First-principles data

IrCs2Cl4IBr [I4mm, no. 107] / PBEsol / volume 31 Å³ per atom
ZrHfCa2Sb4 [P2/m, no. 10] / PET-MAD-S 1.6 (machine-learned potential) / lowest optical phonon at the zone centre (negative if imaginary) 15.00 cm⁻¹
RhThAs [F-43m, no. 216], on the lattice of ThRhSb / MACE-MPA-0 (machine-learned potential) / shear modulus (Hill average) 12.24 GPa / Young's modulus (Hill average) 34.09 GPa / elastic constant C11 68.39 GPa / elastic constant C12 45.35 GPa / elastic constant C44 12.74 GPa / Poisson's ratio (Hill average) 0.393
AlGaPd2Cd4 [P-6m2, no. 187], +2.4% biaxial strain in the (0001) plane, other dimensions held / r2SCAN / density of states within about 0.2 eV of the Fermi level 0.234 states/eV per atom / mean in-plane stress, positive in tension 5.264 GPa
Pd2S [P6_3/mmc, no. 194] / PET-MAD-S 1.6 (machine-learned potential) / volume 16 Å³ per atom
Sn3Mg5 [P4/mmm, no. 123] / HSEsol / volume 23 Å³ per atom
Pt6TiAl [P4/mmm, no. 123] / PET-MAD-S 1.6 (machine-learned potential) / volume 15 Å³ per atom
Al2Co4WTa [P4/mmm, no. 123] / PBEsol / formation energy -0.3 eV per atom
SnNa2MgS4 [I-4, no. 82] / PBEsol / lowest optical phonon at the zone centre (negative if imaginary) 88.05 cm⁻¹ / mean electronic relative permittivity 4.329 / long-wavelength refractive index (mean over directions) 2.081 / birefringence (extraordinary less ordinary index) 0.007
In2AgNaSe4 [Aem2, no. 39] / WC (remark: doubtful: it includes the strain energy of another functional's geometry) / energy relative to the I-4 order 41.00 meV/atom
In2Ga3AlAs6 [C222] / TM / calculated smallest direct gap 0.656 eV
ZnAuSr2 [P2_1/m, no. 11] / PET-OMat-S (machine-learned potential) / volume 31 Å³ per atom